First-principles data

Rh (110) (Fm-3m) with a CaF$_2$ (110) (Fm-3m) overlayer
functional: r2SCAN+rVV10
remark: an idealized interface; this method failed its lab check
clamped-ion interfacial 1/C: 1.1 m²/F
interface contribution to EOT (frozen ions): 0.4 angstrom

TaNi$_2$/Ga$_2$AsSb (110) Schottky contact
functional: r²SCAN
interface energy: 0.92 J m⁻²